Relaxed structures from a DFT study of these cases:
- (tert-butyl)phosphine adsorbed on Si0.5Ge0.5(100)-(2×1), with one Cl on each dimer atom
- the reaction Cl* + PH2(tBu) → PH(tBu)* + HCl (PH2(tBu) = (tert-butyl)phosphine) on Si0.5Ge0.5(100)-(2×1), with one Cl on each dimer atom
- the reaction PH2(tBu) → PH(tBu)* + H* (PH2(tBu) = (tert-butyl)phosphine) on Si0.5Ge0.5(100)-(2×1), with one Cl on each dimer atom
- the reaction Cl* + PH2(tBu) → H* + PH(tBu)Cl (PH2(tBu) = (tert-butyl)phosphine) on Si0.5Ge0.5(100)-(2×1), with one Cl on each dimer atom

They can include metastable forms and reference structures, such as a clean host or a free molecule. Learned potentials proposed many of the starting structures, and made any amorphous part.

A slab (C4Cl8Ge28H27PSi28), relaxed in r2SCAN+rVV10 with the first 32 atoms held:
96
Lattice="11.0667 0 0 0 11.0667 0 0 0 30" pbc="T T F"
H 3.596 0.844 6.008
H 9.13 0.837 6.006
H 4.704 1.918 6.013
H 10.255 1.961 6.027
H 0.814 3.578 6.035
H 6.37 3.603 6.013
H 1.926 4.693 6.019
H 7.489 4.716 6.039
H 9.122 6.337 6.039
H 3.593 6.368 6
H 4.722 7.494 6.027
H 10.248 7.492 6.04
H 0.82 9.111 6.042
H 6.348 9.117 6.04
H 1.931 10.231 6.012
H 7.464 10.232 6.009
Ge 2.767 0 6.954
Ge 8.3 0 6.954
Si 0 2.767 6.954
Ge 5.533 2.767 6.954
Ge 2.767 5.533 6.954
Si 8.3 5.533 6.954
Si 0 8.3 6.954
Si 5.533 8.3 6.954
Si 1.383 1.383 8.337
Ge 6.917 1.383 8.337
Si 4.15 4.15 8.337
Ge 9.683 4.15 8.337
Si 1.383 6.917 8.337
Si 6.917 6.917 8.337
Ge 4.15 9.683 8.337
Ge 9.683 9.683 8.337
Si 2.725 2.801 9.661
Si 0.034 5.529 9.704
Ge 5.538 5.534 9.71
Ge 2.743 8.291 9.746
Si 8.266 8.293 9.683
Si 5.554 11.041 9.706
Ge 0.013 0.03 9.754
Ge 8.334 2.737 9.778
Ge 4.117 1.375 10.971
Ge 9.687 6.943 11.026
Si 1.355 4.121 11.1
Si 6.935 4.163 11.051
Si 1.366 9.678 11.095
Si 9.707 1.368 11.202
Ge 4.179 6.935 11.201
Ge 6.928 9.669 11.153
Ge 5.538 2.767 12.347
Si 8.285 5.542 12.355
Si 2.773 11.049 12.356
Si 0.025 2.735 12.532
Ge 2.71 5.512 12.54
Ge 10.92 8.469 12.491
Si 5.568 8.32 12.632
Ge 8.342 11.053 12.641
Si 1.431 1.284 13.797
Ge 9.633 4.181 13.815
Ge 1.269 6.984 13.833
Si 4.113 9.768 13.837
Ge 6.809 1.405 13.937
Ge 4.188 4.107 13.853
Si 6.992 6.839 13.859
Si 9.605 9.785 14.275
Si 4.955 0.476 15.124
Ge 3.244 2.223 15.064
Ge 7.727 3.333 15.116
Si 5.993 5.078 15.054
Si 10.616 5.933 15.077
Ge 8.902 7.663 15.127
Ge 2.272 8.828 15.055
Si 0.574 10.602 15.126
Cl 8.343 10.725 15.977
Cl 0.083 5.303 16.97
Cl 5.381 5.566 16.974
Cl 5.211 0.01 17.118
Cl 0.481 0.158 17.097
Cl 2.779 2.827 17.099
Cl 2.784 8.275 17.107
Cl 8.201 3.049 17.225
P 8.142 7.745 17.384
H 6.814 8.209 17.396
H 7.972 6.379 17.679
H 10.9 8.69 18.135
H 9.103 10.518 18.457
H 10.663 7.117 18.913
C 10.409 8.175 18.961
C 8.9 8.404 18.964
H 7.502 10.084 19.065
C 8.57 9.883 19.159
H 10.819 8.582 19.889
H 8.466 6.512 19.984
C 8.227 7.573 20.067
H 7.141 7.69 20.065
H 8.879 10.156 20.172
H 8.599 7.932 21.031

A slab (C4Cl8Ge28H27PSi28), relaxed in r2SCAN+rVV10 with the first 32 atoms held:
96
Lattice="11.0667 0 0 0 11.0667 0 0 0 30" pbc="T T F"
H 3.596 0.844 6.008
H 9.13 0.837 6.006
H 4.704 1.918 6.013
H 10.255 1.961 6.027
H 0.814 3.578 6.035
H 6.37 3.603 6.013
H 1.926 4.693 6.019
H 7.489 4.716 6.039
H 9.122 6.337 6.039
H 3.593 6.368 6
H 4.722 7.494 6.027
H 10.248 7.492 6.04
H 0.82 9.111 6.042
H 6.348 9.117 6.04
H 1.931 10.231 6.012
H 7.464 10.232 6.009
Ge 2.767 0 6.954
Ge 8.3 0 6.954
Si 0 2.767 6.954
Ge 5.533 2.767 6.954
Ge 2.767 5.533 6.954
Si 8.3 5.533 6.954
Si 0 8.3 6.954
Si 5.533 8.3 6.954
Si 1.383 1.383 8.337
Ge 6.917 1.383 8.337
Si 4.15 4.15 8.337
Ge 9.683 4.15 8.337
Si 1.383 6.917 8.337
Si 6.917 6.917 8.337
Ge 4.15 9.683 8.337
Ge 9.683 9.683 8.337
Si 2.725 2.804 9.668
Si 0.046 5.514 9.696
Ge 5.537 5.533 9.717
Ge 2.752 8.281 9.735
Si 8.258 8.302 9.682
Si 5.546 11.047 9.708
Ge 0.001 0.043 9.757
Ge 8.331 2.743 9.779
Ge 4.113 1.38 10.985
Ge 9.66 6.898 10.987
Si 1.364 4.126 11.119
Si 6.938 4.163 11.061
Si 1.399 9.701 11.06
Si 9.714 1.4 11.216
Ge 4.163 6.924 11.208
Ge 6.904 9.666 11.157
Ge 5.538 2.77 12.364
Si 8.281 5.541 12.373
Ge 11.053 8.321 12.367
Si 2.769 11.055 12.376
Si 0.033 2.766 12.565
Ge 2.727 5.493 12.587
Si 5.537 8.309 12.629
Ge 8.337 11.061 12.616
Si 1.433 1.296 13.822
Si 6.969 6.848 13.843
Si 4.102 9.769 13.849
Ge 6.832 1.417 13.929
Ge 4.218 4.096 13.921
Ge 9.654 4.23 13.862
Ge 1.296 6.964 13.919
Si 9.772 9.627 13.898
Si 5.011 0.449 15.129
Ge 3.265 2.187 15.109
Ge 7.757 3.333 15.129
Si 6.03 5.099 15.112
Ge 8.813 7.776 15.09
Ge 2.248 8.878 15.098
Si 0.481 10.608 15.079
Si 10.552 6.035 15.15
Cl 11.047 0.073 16.993
Cl 5.5 5.62 17.017
Cl 2.702 2.708 17.13
Cl 11.021 5.54 17.077
Cl 8.249 8.301 17.113
Cl 2.754 8.389 17.142
Cl 5.494 11.007 17.052
Cl 8.274 2.87 17.179
H 5.505 2.873 18.66
H 6.769 4.898 19.559
C 5.465 2.488 19.681
H 4.589 1.838 19.763
H 6.357 1.874 19.84
P 3.94 4.696 20.298
C 6.674 4.492 20.568
C 5.424 3.619 20.709
H 2.932 3.789 20.727
H 7.567 3.893 20.771
H 6.662 5.326 21.274
H 3.906 5.429 21.516
C 5.352 3.04 22.12
H 4.468 2.413 22.248
H 6.235 2.422 22.315
H 5.32 3.829 22.873

A slab (C4Cl8Ge28H27PSi28), relaxed in r2SCAN+rVV10 with the first 32 atoms held:
96
Lattice="11.0667 0 0 0 11.0667 0 0 0 30" pbc="T T F"
H 3.596 0.844 6.008
H 9.13 0.837 6.006
H 4.704 1.918 6.013
H 10.255 1.961 6.027
H 0.814 3.578 6.035
H 6.37 3.603 6.013
H 1.926 4.693 6.019
H 7.489 4.716 6.039
H 9.122 6.337 6.039
H 3.593 6.368 6
H 4.722 7.494 6.027
H 10.248 7.492 6.04
H 0.82 9.111 6.042
H 6.348 9.117 6.04
H 1.931 10.231 6.012
H 7.464 10.232 6.009
Ge 2.767 0 6.954
Ge 8.3 0 6.954
Si 0 2.767 6.954
Ge 5.533 2.767 6.954
Ge 2.767 5.533 6.954
Si 8.3 5.533 6.954
Si 0 8.3 6.954
Si 5.533 8.3 6.954
Si 1.383 1.383 8.337
Ge 6.917 1.383 8.337
Si 4.15 4.15 8.337
Ge 9.683 4.15 8.337
Si 1.383 6.917 8.337
Si 6.917 6.917 8.337
Ge 4.15 9.683 8.337
Ge 9.683 9.683 8.337
Si 2.725 2.805 9.668
Si 0.047 5.514 9.697
Ge 5.537 5.533 9.716
Ge 2.753 8.281 9.736
Si 8.259 8.301 9.682
Si 5.546 11.048 9.709
Ge 0.001 0.044 9.756
Ge 8.332 2.743 9.78
Ge 4.114 1.383 10.985
Ge 9.661 6.897 10.987
Si 1.366 4.127 11.12
Si 6.938 4.164 11.06
Si 1.399 9.702 11.058
Si 9.716 1.4 11.215
Ge 4.164 6.922 11.208
Ge 6.905 9.665 11.156
Ge 5.538 2.775 12.365
Si 8.281 5.541 12.374
Ge 11.054 8.321 12.366
Si 2.768 11.057 12.372
Si 0.035 2.767 12.565
Ge 2.729 5.492 12.59
Si 5.538 8.306 12.627
Ge 8.339 11.06 12.613
Si 1.436 1.298 13.823
Si 6.971 6.848 13.846
Si 4.104 9.769 13.84
Ge 6.834 1.416 13.922
Ge 4.22 4.099 13.931
Ge 9.654 4.229 13.862
Ge 1.297 6.965 13.919
Si 9.774 9.628 13.896
Si 5.018 0.442 15.121
Ge 3.276 2.18 15.109
Ge 7.758 3.328 15.128
Si 6.037 5.098 15.122
Si 10.551 6.036 15.146
Ge 8.814 7.78 15.09
Ge 2.252 8.881 15.093
Si 0.484 10.609 15.075
Cl 11.053 0.073 16.991
Cl 5.556 5.629 17.039
Cl 5.493 10.96 17.033
Cl 2.736 2.685 17.142
Cl 11.014 5.532 17.074
Cl 8.243 8.315 17.108
Cl 2.758 8.402 17.14
Cl 8.257 2.84 17.177
H 8.281 0.06 18.552
H 6.316 1.381 19.511
C 8.706 0.017 19.557
H 9.327 10.187 19.624
H 9.358 0.888 19.682
P 6.488 9.637 20.289
C 6.777 1.304 20.498
C 7.618 0.031 20.632
H 7.413 2.183 20.639
H 7.377 8.614 20.719
H 5.983 1.34 21.249
H 5.782 9.654 21.523
C 8.254 11.035 22.018
H 8.855 10.132 22.139
H 8.908 0.833 22.168
H 7.496 11.046 22.804

A slab (C4Cl8Ge28H27PSi28), relaxed in r2SCAN+rVV10 with the first 32 atoms held:
96
Lattice="11.0667 0 0 0 11.0667 0 0 0 30" pbc="T T F"
H 3.596 0.844 6.008
H 9.13 0.837 6.006
H 4.704 1.918 6.013
H 10.255 1.961 6.027
H 0.814 3.578 6.035
H 6.37 3.603 6.013
H 1.926 4.693 6.019
H 7.489 4.716 6.039
H 9.122 6.337 6.039
H 3.593 6.368 6
H 4.722 7.494 6.027
H 10.248 7.492 6.04
H 0.82 9.111 6.042
H 6.348 9.117 6.04
H 1.931 10.231 6.012
H 7.464 10.232 6.009
Ge 2.767 0 6.954
Ge 8.3 0 6.954
Si 0 2.767 6.954
Ge 5.533 2.767 6.954
Ge 2.767 5.533 6.954
Si 8.3 5.533 6.954
Si 0 8.3 6.954
Si 5.533 8.3 6.954
Si 1.383 1.383 8.337
Ge 6.917 1.383 8.337
Si 4.15 4.15 8.337
Ge 9.683 4.15 8.337
Si 1.383 6.917 8.337
Si 6.917 6.917 8.337
Ge 4.15 9.683 8.337
Ge 9.683 9.683 8.337
Si 2.724 2.803 9.661
Si 0.031 5.534 9.703
Ge 5.538 5.534 9.711
Ge 2.739 8.293 9.745
Si 8.267 8.294 9.687
Si 5.559 11.039 9.703
Ge 0.012 0.029 9.757
Ge 8.337 2.732 9.776
Ge 4.122 1.371 10.96
Si 6.939 4.158 11.042
Ge 9.69 6.948 11.033
Si 1.35 4.128 11.096
Si 1.363 9.675 11.1
Si 9.705 1.364 11.209
Ge 4.174 6.938 11.197
Ge 6.931 9.673 11.16
Ge 5.544 2.758 12.335
Si 8.285 5.536 12.348
Si 2.781 11.049 12.345
Si 0.022 2.743 12.526
Ge 2.702 5.521 12.537
Ge 10.912 8.481 12.51
Si 5.559 8.324 12.627
Ge 8.342 11.053 12.664
Si 1.438 1.293 13.769
Ge 4.185 4.101 13.82
Ge 9.629 4.182 13.821
Si 6.982 6.836 13.836
Ge 1.269 6.993 13.847
Si 4.11 9.774 13.841
Ge 6.804 1.411 13.946
Si 9.594 9.805 14.326
Si 5.971 5.082 15.031
Si 4.949 0.483 15.13
Ge 3.242 2.234 15.051
Ge 7.713 3.347 15.12
Si 10.605 5.943 15.078
Ge 8.881 7.658 15.106
Ge 2.264 8.847 15.067
Si 0.581 10.637 15.119
Cl 8.385 10.729 16.057
Cl 5.287 5.569 16.928
Cl 0.544 0.336 17.038
Cl 0.016 5.346 17.002
Cl 5.212 0.022 17.123
Cl 2.797 2.9 17.071
Cl 2.765 8.319 17.129
Cl 8.162 3.086 17.239
P 8.065 7.618 17.331
H 6.755 8.125 17.34
H 7.851 6.246 17.553
H 10.431 9.352 17.913
H 10.91 7.691 18.31
C 10.338 8.555 18.647
H 8.161 10.271 18.69
C 8.875 8.217 18.906
C 8.109 9.447 19.4
H 9.297 6.181 19.577
H 10.788 8.913 19.577
H 7.059 9.218 19.597
C 8.751 7.065 19.91
H 7.711 6.786 20.09
H 8.565 9.774 20.337
H 9.181 7.395 20.86

A slab (C4Cl8Ge28H27PSi28), relaxed in r2SCAN+rVV10 with the first 32 atoms held:
96
Lattice="11.0667 0 0 0 11.0667 0 0 0 30" pbc="T T F"
H 3.596 0.844 6.008
H 9.13 0.837 6.006
H 4.704 1.918 6.013
H 10.255 1.961 6.027
H 0.814 3.578 6.035
H 6.37 3.603 6.013
H 1.926 4.693 6.019
H 7.489 4.716 6.039
H 9.122 6.337 6.039
H 3.593 6.368 6
H 4.722 7.494 6.027
H 10.248 7.492 6.04
H 0.82 9.111 6.042
H 6.348 9.117 6.04
H 1.931 10.231 6.012
H 7.464 10.232 6.009
Ge 2.767 0 6.954
Ge 8.3 0 6.954
Si 0 2.767 6.954
Ge 5.533 2.767 6.954
Ge 2.767 5.533 6.954
Si 8.3 5.533 6.954
Si 0 8.3 6.954
Si 5.533 8.3 6.954
Si 1.383 1.383 8.337
Ge 6.917 1.383 8.337
Si 4.15 4.15 8.337
Ge 9.683 4.15 8.337
Si 1.383 6.917 8.337
Si 6.917 6.917 8.337
Ge 4.15 9.683 8.337
Ge 9.683 9.683 8.337
Si 2.725 2.804 9.668
Si 0.047 5.513 9.697
Ge 5.537 5.533 9.717
Ge 2.753 8.281 9.735
Si 8.258 8.302 9.682
Si 5.545 11.048 9.71
Ge 0.002 0.043 9.757
Ge 8.332 2.742 9.779
Ge 4.113 1.383 10.989
Ge 9.661 6.898 10.985
Si 1.366 4.126 11.121
Si 6.937 4.161 11.06
Si 1.401 9.702 11.059
Si 9.716 1.401 11.215
Ge 4.163 6.923 11.208
Ge 6.904 9.666 11.156
Ge 5.536 2.774 12.369
Si 8.281 5.539 12.369
Ge 11.056 8.322 12.364
Si 2.769 11.056 12.378
Si 0.036 2.766 12.566
Ge 2.729 5.491 12.59
Si 5.537 8.308 12.627
Ge 8.338 11.062 12.612
Si 1.434 1.297 13.829
Si 6.971 6.846 13.838
Si 4.105 9.769 13.849
Ge 6.834 1.416 13.927
Ge 4.22 4.1 13.935
Ge 9.655 4.231 13.858
Ge 1.296 6.965 13.918
Si 9.774 9.629 13.891
Si 5.018 0.445 15.131
Ge 3.273 2.182 15.114
Ge 7.761 3.332 15.124
Si 6.039 5.101 15.123
Si 10.547 6.04 15.144
Ge 8.811 7.781 15.079
Ge 2.25 8.879 15.095
Si 0.48 10.605 15.079
Cl 11.038 0.05 17
Cl 5.563 5.633 17.04
Cl 5.505 10.988 17.049
Cl 2.717 2.68 17.146
Cl 11.007 5.548 17.076
Cl 8.2 8.307 17.085
Cl 2.755 8.402 17.144
Cl 8.281 2.857 17.168
H 8.354 0.013 18.606
H 9.648 9.092 19.513
C 8.299 0.409 19.623
H 7.405 1.034 19.694
H 9.171 1.053 19.779
P 6.816 9.257 20.268
C 9.551 9.503 20.52
H 5.8 10.143 20.72
H 10.434 10.12 20.718
C 8.287 10.354 20.664
H 9.559 8.672 21.23
H 6.808 8.504 21.474
C 8.212 10.943 22.071
H 7.317 0.487 22.2
H 9.085 0.511 22.259
H 8.198 10.158 22.829

A slab (C4Cl8Ge28H27PSi28), relaxed in r2SCAN+rVV10 with the first 32 atoms held:
96
Lattice="11.0667 0 0 0 11.0667 0 0 0 30" pbc="T T F"
H 3.596 0.844 6.008
H 9.13 0.837 6.006
H 4.704 1.918 6.013
H 10.255 1.961 6.027
H 0.814 3.578 6.035
H 6.37 3.603 6.013
H 1.926 4.693 6.019
H 7.489 4.716 6.039
H 9.122 6.337 6.039
H 3.593 6.368 6
H 4.722 7.494 6.027
H 10.248 7.492 6.04
H 0.82 9.111 6.042
H 6.348 9.117 6.04
H 1.931 10.231 6.012
H 7.464 10.232 6.009
Ge 2.767 0 6.954
Ge 8.3 0 6.954
Si 0 2.767 6.954
Ge 5.533 2.767 6.954
Ge 2.767 5.533 6.954
Si 8.3 5.533 6.954
Si 0 8.3 6.954
Si 5.533 8.3 6.954
Si 1.383 1.383 8.337
Ge 6.917 1.383 8.337
Si 4.15 4.15 8.337
Ge 9.683 4.15 8.337
Si 1.383 6.917 8.337
Si 6.917 6.917 8.337
Ge 4.15 9.683 8.337
Ge 9.683 9.683 8.337
Si 2.724 2.811 9.67
Si 0.05 5.518 9.694
Ge 5.536 5.533 9.719
Ge 2.758 8.274 9.741
Si 8.254 8.303 9.682
Si 5.541 11.049 9.707
Ge 0.004 0.041 9.755
Ge 8.331 2.742 9.776
Ge 4.113 1.387 10.985
Ge 9.662 6.899 10.98
Si 1.377 4.148 11.125
Si 6.938 4.161 11.058
Si 1.403 9.698 11.06
Si 9.715 1.399 11.207
Ge 4.167 6.916 11.223
Ge 6.88 9.652 11.153
Ge 5.549 2.764 12.367
Si 8.3 5.525 12.362
Ge 11.058 8.314 12.368
Si 2.775 11.054 12.374
Si 0.034 2.787 12.54
Ge 2.743 5.496 12.631
Ge 8.313 11.059 12.582
Si 5.535 8.291 12.656
Si 1.421 1.317 13.784
Si 7 6.813 13.839
Ge 6.856 1.425 13.923
Ge 9.644 4.206 13.858
Si 9.746 9.641 13.856
Si 4.08 9.754 13.87
Ge 4.247 4.069 13.952
Ge 1.308 6.991 13.954
Ge 8.834 7.771 15.045
Si 0.407 10.677 15.027
Si 5.033 0.433 15.099
Ge 3.274 2.145 15.078
Ge 7.713 3.374 15.133
Si 10.553 6.023 15.122
Ge 2.157 8.979 15.119
Si 5.867 5.283 15.255
Cl 4.398 6.901 15.736
Cl 10.931 0.167 16.924
Cl 5.511 11.013 17.044
Cl 2.744 2.604 17.146
Cl 8.501 2.615 17.059
Cl 10.978 5.538 17.08
Cl 8.235 8.232 17.096
Cl 2.375 8.805 17.29
P 6.06 4.986 17.573
H 5.867 3.609 17.793
H 7.423 5.127 17.89
H 3.245 6.033 18.015
H 5.188 7.824 18.185
H 3.417 4.517 18.916
C 3.672 5.576 18.906
C 5.18 5.796 19.004
C 5.523 7.283 19.069
H 6.594 7.445 19.195
H 3.207 6.046 19.777
H 5.01 7.706 19.937
H 5.504 4.007 20.23
C 5.736 5.073 20.24
H 6.817 5.198 20.338
H 5.266 5.511 21.124

A slab (C4Cl7Ge28H26PSi28), relaxed in r2SCAN+rVV10 with the first 32 atoms held:
94
Lattice="11.0667 0 0 0 11.0667 0 0 0 30" pbc="T T F"
H 3.596 0.844 6.008
H 9.13 0.837 6.005
H 4.705 1.918 6.013
H 10.255 1.961 6.027
H 0.814 3.578 6.035
H 6.37 3.603 6.013
H 1.926 4.693 6.019
H 7.489 4.716 6.039
H 9.122 6.337 6.039
H 3.593 6.367 6
H 4.722 7.495 6.027
H 10.248 7.492 6.04
H 0.82 9.111 6.042
H 6.348 9.117 6.04
H 1.931 10.231 6.012
H 7.464 10.232 6.009
Ge 2.767 0 6.954
Ge 8.3 0 6.954
Si 0 2.767 6.954
Ge 5.533 2.767 6.954
Ge 2.767 5.533 6.954
Si 8.3 5.533 6.954
Si 0 8.3 6.954
Si 5.533 8.3 6.954
Si 1.383 1.383 8.337
Ge 6.917 1.383 8.337
Si 4.15 4.15 8.337
Ge 9.683 4.15 8.337
Si 1.383 6.917 8.337
Si 6.917 6.917 8.337
Ge 4.15 9.683 8.337
Ge 9.683 9.683 8.337
Si 2.717 2.816 9.663
Si 0.047 5.515 9.7
Ge 5.53 5.536 9.715
Ge 2.751 8.28 9.738
Si 8.27 8.294 9.684
Si 5.547 11.047 9.706
Ge 0.005 0.039 9.762
Ge 8.332 2.741 9.778
Ge 4.105 1.39 10.963
Si 6.934 4.166 11.049
Ge 9.671 6.894 11.007
Si 1.363 4.134 11.13
Si 1.397 9.69 11.073
Ge 6.911 9.659 11.144
Si 9.724 1.407 11.215
Ge 4.153 6.917 11.215
Ge 5.522 2.781 12.339
Si 2.768 0.005 12.355
Si 8.275 5.527 12.373
Ge 0.008 8.3 12.412
Si 0.029 2.783 12.578
Ge 2.714 5.498 12.62
Si 5.546 8.299 12.613
Ge 8.35 11.052 12.591
Si 1.436 1.306 13.819
Si 6.976 6.841 13.837
Si 4.118 9.779 13.797
Ge 6.836 1.416 13.861
Ge 4.218 4.093 13.932
Ge 9.662 4.263 13.884
Si 9.769 9.627 13.901
Ge 1.288 6.942 14.018
Si 5.049 0.438 15.083
Ge 3.298 2.151 15.095
Ge 7.751 3.299 15.099
Si 6.046 5.082 15.107
Ge 8.812 7.775 15.093
Ge 2.279 8.926 15.069
Si 0.479 10.619 15.067
Si 10.544 6.012 15.287
Cl 11.052 0.066 16.993
Cl 5.558 5.589 17.038
Cl 8.026 8.405 17.022
Cl 5.588 11.06 17.003
Cl 8.069 2.652 17.148
Cl 3.009 8.753 17.107
Cl 2.826 2.515 17.177
P 10.817 4.892 17.228
H 2.408 6.082 17.419
H 0.347 7.898 17.506
H 9.451 5.114 17.556
C 2.046 5.821 18.415
C 0.532 5.987 18.544
C 0.102 7.445 18.469
H 2.346 4.794 18.621
H 10.096 7.547 18.627
H 2.551 6.48 19.126
H 0.623 8.029 19.235
C 0.069 5.386 19.878
H 0.32 4.325 19.952
H 10.059 5.498 20.016
H 0.573 5.909 20.696

A slab (C4Cl8Ge28H27PSi28), relaxed in r2SCAN+rVV10 with the first 32 atoms held:
96
Lattice="11.0667 0 0 0 11.0667 0 0 0 30" pbc="T T F"
H 3.596 0.844 6.008
H 9.13 0.837 6.005
H 4.704 1.918 6.013
H 10.255 1.961 6.027
H 0.814 3.578 6.035
H 6.37 3.603 6.013
H 1.926 4.693 6.019
H 7.489 4.716 6.039
H 9.122 6.337 6.039
H 3.593 6.368 6
H 4.722 7.494 6.027
H 10.248 7.492 6.04
H 0.82 9.111 6.042
H 6.348 9.117 6.04
H 1.931 10.231 6.012
H 7.464 10.232 6.009
Ge 2.767 0 6.954
Ge 8.3 0 6.954
Si 0 2.767 6.954
Ge 5.533 2.767 6.954
Ge 2.767 5.533 6.954
Si 8.3 5.533 6.954
Si 0 8.3 6.954
Si 5.533 8.3 6.954
Si 1.383 1.383 8.337
Ge 6.917 1.383 8.337
Si 4.15 4.15 8.337
Ge 9.683 4.15 8.337
Si 1.383 6.917 8.337
Si 6.917 6.917 8.337
Ge 4.15 9.683 8.337
Ge 9.683 9.683 8.337
Si 2.737 2.808 9.667
Si 0.044 5.52 9.695
Ge 5.534 5.534 9.726
Ge 2.76 8.273 9.737
Si 8.258 8.287 9.678
Si 5.535 11.06 9.711
Ge 0.004 0.041 9.751
Ge 8.325 2.746 9.778
Ge 4.131 1.414 11.017
Ge 9.648 6.883 11.003
Si 1.406 9.7 11.049
Si 1.397 4.157 11.101
Si 6.936 4.162 11.073
Ge 6.867 9.63 11.12
Si 9.713 1.402 11.2
Ge 4.161 6.917 11.229
Ge 5.547 2.817 12.437
Si 8.271 5.517 12.409
Ge 11.06 8.315 12.351
Si 2.772 11.061 12.362
Si 0.071 2.788 12.501
Ge 8.312 11.012 12.525
Ge 2.74 5.492 12.637
Si 5.532 8.296 12.653
Si 1.433 1.329 13.77
Ge 9.743 4.232 13.827
Si 9.74 9.628 13.828
Ge 6.826 1.308 13.87
Si 6.962 6.817 13.88
Ge 1.292 6.998 13.946
Si 4.058 9.759 13.861
Ge 4.247 4.139 14.04
Si 0.383 10.695 14.995
Si 4.992 0.425 15.124
Ge 3.256 2.172 15.101
Ge 8.101 2.959 15.073
Ge 8.812 7.797 15.064
Ge 2.116 9.002 15.095
Si 10.551 6.055 15.164
H 7.003 4.057 15.286
Si 5.652 5.569 15.42
Cl 4.35 7.133 15.885
Cl 10.963 0.105 16.917
Cl 8.664 2.367 17.062
Cl 2.61 2.531 17.139
Cl 11.013 5.535 17.089
Cl 8.274 8.462 17.056
Cl 5.479 11.002 17.055
Cl 2.28 8.85 17.27
H 6.182 3.785 17.477
P 6.585 5.145 17.451
H 3.531 5.815 18.049
H 5.263 7.819 18.327
H 3.956 4.251 18.755
C 4.067 5.329 18.863
C 5.537 5.729 18.917
C 5.697 7.232 19.136
H 6.746 7.51 19.241
H 3.584 5.627 19.8
H 6.121 3.9 19.978
C 6.215 4.983 20.081
H 5.179 7.505 20.06
H 7.275 5.233 20.163
H 5.724 5.277 21.013

A slab (Cl7Ge28H17Si28), relaxed in r2SCAN+rVV10 with the first 32 atoms held:
80
Lattice="11.0667 0 0 0 11.0667 0 0 0 30" pbc="T T F"
H 3.596 0.844 6.008
H 9.13 0.837 6.005
H 4.705 1.918 6.013
H 10.255 1.961 6.027
H 0.814 3.578 6.035
H 6.37 3.603 6.013
H 1.926 4.693 6.019
H 7.489 4.716 6.039
H 9.122 6.337 6.039
H 3.593 6.367 6
H 4.722 7.495 6.027
H 10.248 7.492 6.04
H 0.82 9.111 6.042
H 6.348 9.117 6.04
H 1.931 10.231 6.012
H 7.464 10.232 6.009
Ge 2.767 0 6.954
Ge 8.3 0 6.954
Si 0 2.767 6.954
Ge 5.533 2.767 6.954
Ge 2.767 5.533 6.954
Si 8.3 5.533 6.954
Si 0 8.3 6.954
Si 5.533 8.3 6.954
Si 1.383 1.383 8.337
Ge 6.917 1.383 8.337
Si 4.15 4.15 8.337
Ge 9.683 4.15 8.337
Si 1.383 6.917 8.337
Si 6.917 6.917 8.337
Ge 4.15 9.683 8.337
Ge 9.683 9.683 8.337
Si 2.724 2.807 9.668
Si 0.047 5.513 9.696
Ge 5.535 5.532 9.716
Ge 2.754 8.278 9.737
Si 8.261 8.3 9.68
Si 5.544 11.05 9.709
Ge 0.003 0.044 9.755
Ge 8.331 2.74 9.781
Ge 4.113 1.386 10.988
Ge 9.663 6.898 10.982
Si 1.365 4.127 11.12
Si 6.937 4.164 11.059
Si 1.398 9.701 11.058
Si 9.718 1.399 11.219
Ge 4.165 6.92 11.212
Ge 6.905 9.665 11.152
Ge 5.534 2.782 12.37
Si 8.283 5.541 12.366
Ge 11.049 8.326 12.361
Si 2.766 11.058 12.374
Si 0.034 2.77 12.569
Ge 2.724 5.491 12.594
Si 5.545 8.302 12.626
Ge 8.344 11.05 12.614
Si 1.433 1.297 13.83
Si 6.998 6.857 13.844
Si 4.103 9.763 13.837
Ge 6.838 1.415 13.915
Ge 4.215 4.102 13.947
Ge 9.653 4.238 13.86
Ge 1.282 6.965 13.913
Si 9.761 9.599 13.904
Si 5.025 0.436 15.113
Ge 3.277 2.172 15.121
Ge 7.76 3.327 15.123
Si 6.049 5.108 15.109
Si 10.523 6.06 15.146
Ge 8.789 7.793 15.147
Ge 2.244 8.878 15.082
Si 0.47 10.6 15.069
H 8.37 8.162 16.571
Cl 11.024 0.035 16.992
Cl 5.61 5.682 17.03
Cl 5.542 10.957 17.023
Cl 11.035 5.524 17.059
Cl 2.744 8.396 17.134
Cl 2.739 2.656 17.161
Cl 8.258 2.849 17.174

A molecule (C4ClH10P), relaxed in r2SCAN+rVV10:
16
C4ClH10P
Cl -2.963 0.828 -0.094
P -1.128 1.2 -0.994
H -0.792 2.322 -0.186
C -0.07 0.096 1.408
C 0.008 0.007 -0.112
C -0.32 -1.41 -0.583
C 1.405 0.415 -0.598
H 0.628 -0.619 1.855
H 0.194 1.094 1.762
H -1.071 -0.141 1.769
H 0.393 -2.116 -0.15
H -0.263 -1.495 -1.67
H -1.322 -1.707 -0.269
H 1.491 0.355 -1.685
H 1.661 1.431 -0.286
H 2.148 -0.261 -0.167
